According to LAK on r²SCAN geometries, a Zn atom (neighbours O at 1.90, 1.93 and 2.13 Å; nearest metal Ga at 2.75 Å; 1.7 Å from the defect) at an O vacancy (charge +1; the missing O was bonded to 1 In and 2 Zn; nearest metals Zn at 1.7 Å, In at 2.2 Å, Zn at 2.3 Å, Zn at 3.7 Å and In at 4.0 Å) in amorphous InGaZnO4 of low density (5.24 g/cm³) (remark: a learned potential made the glass; this form is never the stable one in HSE06) has a s-orbital spin population in the atom's PAW sphere of 0.035 electrons, an atomic p spin population (PAW sphere) of 0.041 electrons and an on-site d spin population (PAW sphere) of 0.006 electrons. According to LAK on r²SCAN geometries, a Zn atom (neighbours O at 1.90, 1.93 and 2.00 Å; nearest metal Zn at 2.94 Å; 2.0 Å from the defect) at an O vacancy (charge +1; the missing O was bonded to 1 Ga and 2 Zn; nearest metals Ga at 1.8 Å, Zn at 2.0 Å, Zn at 2.2 Å, In at 2.9 Å and Ga at 3.4 Å) in amorphous In-Ga-Zn oxide (In:Ga:Zn = 5:1:3) (remark: a learned potential made the glass; this form is never the stable one in HSE06) has a s-orbital spin population in the atom's PAW sphere of 0.022 electrons, an atomic p spin population (PAW sphere) of 0.032 electrons and an on-site d spin population (PAW sphere) of 0.009 electrons. According to HSE06 on r²SCAN geometries, an In atom (neighbours O at 2.11, 2.12, 2.14, 2.21, 2.31 and 2.40 Å; nearest metal Ga at 2.94 Å; 2.97 Å from the defect) at interstitial H (charge 0; as H on metal; nearest metals Zn at 1.9 Å, Zn at 1.9 Å, In at 2.8 Å, In at 3.0 Å and Ga at 3.2 Å) in a-InGaZnO (In:Ga:Zn = 2:3:1) (remark: a learned potential made the glass; this form is never the stable one in HSE06) has a s-orbital spin population in the atom's PAW sphere of -0.001 electrons, an atomic p spin population (PAW sphere) of -0.002 electrons and an on-site d spin population (PAW sphere) of 0.000 electrons. According to r²SCAN, an In atom (neighbours O at 2.08, 2.10, 2.14, 2.16 and 2.16 Å; nearest metal Zn at 2.93 Å; 5.45 Å from the defect) at an O vacancy (charge +1; the missing O was bonded to 2 In and 2 Zn; nearest metals In at 1.8 Å, Zn at 1.8 Å, Zn at 2.4 Å, In at 2.4 Å and Zn at 3.7 Å) in amorphous In-Ga-Zn oxide (In:Ga:Zn = 2:1:3) (remark: a learned potential made the glass; it may ionize in a larger cell; this form is never the stable one in HSE06) has a s-orbital spin population in the atom's PAW sphere of 0.002 electrons, an atomic p spin population (PAW sphere) of 0.002 electrons and an on-site d spin population (PAW sphere) of 0.001 electrons. At the r²SCAN level, an In atom (neighbours O at 2.08, 2.14, 2.26 and 2.32 Å; H at 2.01 Å; nearest metal Ga at 2.96 Å; 2.01 Å from the defect) at an O vacancy holding one H (charge 0; as H on metal; the missing O was bonded to 1 In, 1 Ga and 1 Zn; nearest metals Ga at 1.8 Å, In at 2.1 Å, Zn at 2.5 Å, Ga at 2.9 Å and Zn at 3.1 Å) in a-InGaZnO (In:Ga:Zn = 1:2:1) (remark: a learned potential made the glass; it may ionize in a larger cell; this form is never the stable one in HSE06) shows a s-orbital spin population in the atom's PAW sphere of 0.067 electrons, an atomic p spin population (PAW sphere) of 0.035 electrons and an on-site d spin population (PAW sphere) of 0.009 electrons. At the HSE06 on r²SCAN geometries level, an O atom (neighbours Ga at 1.91 Å (which has 4 O), Ga at 1.94 Å (5 O), Ga at 1.96 Å (4 O); 2.39 Å from the defect) at an O vacancy (charge +1; the missing O was bonded to 2 Ga; nearest metals Ga at 1.7 Å, Ga at 1.9 Å, Ga at 3.0 Å, Ga at 3.5 Å and Ga at 3.6 Å) in Ga$_2$O$_3$ in the amorphous phase (remark: a learned potential made the glass; this form is never the stable one in HSE06) shows a s-orbital spin population in the atom's PAW sphere of 0.004 electrons and an atomic p spin population (PAW sphere) of 0.062 electrons. At the LAK on r²SCAN geometries level, an O atom (neighbours Ga at 1.81 Å (which has 3 O), Ga at 1.88 Å (4 O), In at 2.19 Å (5 O); 2.78 Å from the defect) at an O vacancy (charge +1; the missing O was bonded to 3 Ga; nearest metals Ga at 1.7 Å, Ga at 2.1 Å, Ga at 2.4 Å, Ga at 3.4 Å and In at 3.6 Å) in a-InGaZnO (In:Ga:Zn = 1:4:1) (remark: a learned potential made the glass; this form is never the stable one in HSE06) shows a s-orbital spin population in the atom's PAW sphere of 0.005 electrons and an atomic p spin population (PAW sphere) of 0.069 electrons. At the HSE06 on r²SCAN geometries level, an O atom (neighbours Ga at 1.84 Å (which has 4 O), In at 2.20 Å (5 O), In at 2.54 Å (6 O), In at 2.59 Å (5 O); 2.28 Å from the defect) at an O vacancy (charge +1; the missing O was bonded to 3 In and 1 Ga; nearest metals In at 1.9 Å, In at 2.1 Å, Ga at 2.2 Å, In at 2.7 Å and Ga at 3.3 Å) in indium gallium oxide (amorphous, 2 In per 1 Ga) (remark: a learned potential made the glass; this form is never the stable one in HSE06) shows a s-orbital spin population in the atom's PAW sphere of 0.005 electrons and an atomic p spin population (PAW sphere) of 0.050 electrons.